Calculated properties

| Compound | Space group | Case | Theory | Remark | Result | experiment |
|---|---|---|---|---|---|---|
| In5P3Sb2 | Cm | - | MS2 | doubtful: it includes the strain energy of another functional's geometry | E_form -0.15 eV/atom | - |
| CaMg2Sb2 | P-3m1 | (0001) surface, 14.9 Å film | r2SCAN | - | computed minimum direct band gap 2.261 eV | - |
| Co4Si3Ge | R3 | - | vdW-DF-cx | - | E_form -0.54 eV/atom | - |
| BaSr3Zr2Sn2O12 | I4mm | - | PBEsol | - | average electron effective mass 0.32 m0 | - |
| ZnCdO2 | P-4m2 | neutral antisite zinc on the cadmium sublattice (Zn_Cd), 32-atom cell | SCAN | - | computed maximum gap around the Fermi energy 0.363 eV; computed electronic gap between occupied and empty levels 0.363 eV | - |
| Al4Ni3 | C2/m | (001) surface, 13.7 Å film | PBE | - | nearest-neighbor distance averaged over all atoms 2.401 Å; film thickness t from the outermost nuclear positions 12.04 Å; shortest nearest-neighbor distance 2.354 Å | - |
| trigonal Te | - | (0001) surface, 17.9 Å film | PBE | doubtful: the gap is so narrow that the bands may be crossed or inverted | computed minimum direct band gap 0.366 eV | bulk Te (hexagonal, P3121): band gap 0.33 eV |
| Ga3InCu4O8 | C2/m | neutral antisite copper on the gallium sublattice (Cu_Ga) (site 1 of 2), 32-atom cell | r2SCAN+D4 | - | highest spin magnetic moment among all atomic sites 0.847 μ_B | - |